{"formula": "α-cristobalite SiO2(101) with an F coverage of 4.9 nm⁻²", "case": "ligand transfer F* + WCl6 → Cl* + WFCl5, which hands Cl to a top Si atom (originally bonded to 3 O and 1 F), 1.63 nm² cell", "xc": "transition-state theory on rev-vdW-DF2//r2SCAN+rVV10", "remark": "r2SCAN+rVV10 missed its lab check on barriers", "log10 of the reaction rate per free site (s⁻¹) from the gas at 1 Torr and 150 °C": -18.7, "log10 of the reaction rate per free site (s⁻¹) from the gas at 1 Torr and 250 °C": -15.1, "log10 of the reaction rate per free site (s⁻¹) from the gas at 1 Torr and 350 °C": -12.6, "log10 of the first-order rate constant in s⁻¹ for reaction of the adsorbed reactant at 150 °C": -10.5, "log10 of the first-order rate constant in s⁻¹ for reaction of the adsorbed reactant at 250 °C": -6.3, "log10 of the first-order rate constant in s⁻¹ for reaction of the adsorbed reactant at 350 °C": -3.5}